First-principles data

| crystal | system | functional | normal kinetic energy of the Mo atom at 15.13 fs [eV] | normal kinetic energy of the Mo atom at 31.7 fs [eV] | normal kinetic energy of the Mo atom at 47.5 fs [eV] | normal kinetic energy of the Mo atom at 69.68 fs [eV] | normal kinetic energy of the Mo atom at 95.03 fs [eV] | normal kinetic energy of the Mo atom at 124.76 fs [eV] |
|---|---|---|---|---|---|---|---|---|
| surface obtained by adding 2.5 S atoms per nm² to bare Mo(100) | recoil ejection of Mo from the surface, kick along the outward normal to the Mo atom, which has 9 Mo-Mo and 1 Mo-S bonds to the surface and lies 0.98 Å below the highest atom, 0.79 nm² cell at 0 K, one trajectory after a recoil of 7.046 eV | r2SCAN molecular dynamics | 5.85 | 4.45 | 3.37 | 2.31 | 1.55 | 1.04 |